clean C54 TiSi₂(001) versus amorphous SiO₂ with 4.1 OH groups per nm², initial uptake of HfCl4 after the inhibitor (dimethylamino)trimethylsilane (100 Pa; a full layer wherever it stays), gas-phase precursor at a pressure of 10 Pa
functional: transition-state theory on r2SCAN+rVV10 (no better than guessing on published processes)
remark: this method missed its lab check on sticking probabilities; first steps on ideal surfaces, not a film's selectivity; one patch of a glass that a learned potential made; the slab has a lower form; this approach missed its lab check on selectivity; uptake on SiO2 may be too high; uptake on TiSi2(001) is rough
log₁₀ of the uptake selectivity ratio, TiSi₂(001) over SiO₂, at 150 °C: 13.7
log₁₀ of the uptake selectivity ratio, TiSi₂(001) over SiO₂, at 250 °C: 11.9